DFT results

| formula | case | functional | remark | result |
|---|---|---|---|---|
| amorphous multicomponent oxide with In, Ga and Zn cations in a mole ratio of 2:1:1 | Ga atom (bonded to 4 O at 1.83 to 1.88 Å), pristine structure from quench run 3 | HSE06 on r2SCAN geometries | such values missed their lab check; a learned potential made the glass | ⁷¹Ga quadrupole coupling constant (C_Q) -14.3 MHz |
| amorphous multicomponent oxide with In, Ga and Zn cations in a mole ratio of 1:3:2 | Ga atom (bonded to 4 O; 2.54 Å from the defect) at interstitial H (charge -1; as a hydroxyl; nearest metals Zn at 2.2 Å, Ga at 2.5 Å, Ga at 2.7 Å, In at 2.8 Å and Ga at 3.0 Å) | r²SCAN | such values missed their lab check; a learned potential made the glass; it may ionize in a larger cell; metals trap two of the electrons, and in HSE06 such forms are almost never as stable as charge +1; includes a lasting rearrangement of the glass | ⁷¹Ga quadrupole coupling constant (C_Q) -17.2 MHz; quadrupole asymmetry parameter η 0.55 |
| a-InGaZnO4 (cooling rate 3 K/ps) | Ga atom (bonded to 4 O; to 5 O without the defect; 1.77 Å from the defect) at an O vacancy (charge 0; the missing O was bonded to 1 In, 1 Ga and 2 Zn; nearest metals In at 1.5 Å, Ga at 1.8 Å, Zn at 2.2 Å, Zn at 2.7 Å and Ga at 3.5 Å) | LAK on r2SCAN geometries | such values missed their lab check; a learned potential made the glass; includes a lasting rearrangement of the glass | ⁷¹Ga quadrupole coupling constant (C_Q) 10.9 MHz |
| amorphous multicomponent oxide with In, Ga and Zn cations in a mole ratio of 1:2:1 | Ga atom (bonded to 4 O; 3.39 Å from the defect) at an O vacancy holding one H (charge +1; as H on metal; the missing O was bonded to 3 Ga; nearest metals Ga at 1.9 Å, Ga at 2.3 Å, Ga at 2.3 Å, Zn at 2.5 Å and Ga at 3.4 Å) | LAK on r2SCAN geometries | such values missed their lab check; a learned potential made the glass | ⁷¹Ga quadrupole coupling constant (C_Q) 9.7 MHz |